crystal, system, functional, remark, result
gaseous Rh(EtCp), name: (ethylcyclopentadienyl)rhodium, ωB97M-V//ωB97X-D3(BJ), not checked against measurements, ionisation energy (vertical) 6.46 eV; adiabatic ionisation energy 6.28 eV; EA (vertical) 0.44 eV; adiabatic electron affinity Eea 0.52 eV; first VDE of the corresponding monoanion 0.53 eV
gaseous SiH2(OSiMe3), name: dihydrido(trimethylsiloxo)silicon, B2GP-PLYP-D3(BJ)//ωB97X-D3(BJ), not checked against measurements, ionisation energy (vertical) 7.83 eV; adiabatic ionisation energy 6.61 eV; EA (vertical) 0.45 eV; adiabatic electron affinity Eea 1.19 eV; first VDE of the corresponding monoanion 1.98 eV
gaseous TaCl4(NH2), name: amidotetrachlorotantalum, r²SCAN-D4//ωB97X-D3(BJ), not checked against measurements, ionisation energy (vertical) 10.21 eV; adiabatic ionisation energy 9.29 eV; EA (vertical) 1.74 eV; adiabatic electron affinity Eea 1.98 eV; first VDE of the corresponding monoanion 2.24 eV
gaseous GaCl(NMe2)2, name: chlorobis(dimethylamido)gallium, ωB97M-V//ωB97X-D3(BJ), -, ionisation energy (vertical) 8.13 eV